First-principles data

We ran r²SCAN on ScAl3 (space group #221) (L1_2 structure, at 8 GPa hydrostatic pressure, shear on (111) along [11-2], other stresses relaxed, stress and strain measured from the pressurized state) and found that its distance between the Al-Al neighbours that the load stretches most (at 17.5% shear strain) is 3.105 Å, its distance between the Al-Al neighbours that the load stretches most (at 19.5% shear strain) is 3.141 Å, its distance between the Al-Al neighbours that the load stretches most (at 21% shear strain) is 3.168 Å, its distance between the Al-Al neighbours that the load stretches most (at 21.9% shear strain) is 3.184 Å, its distance between the Al-Al neighbours that the load stretches most (at 22.8% shear strain) is 3.198 Å and its distance between the Al-Al neighbours that the load stretches most (at 24.5% shear strain) is 3.227 Å.